Task: estimate the rev-vdW-DF2 result for pseudomorphic Ni/Ir(111) (remark: the same calculation in r2SCAN+rVV10 missed its lab check on wetting; the program warned about an electronic state).
Answer: Eb per atom at 1 ML vs. free atoms (positive = bound) 4.85 eV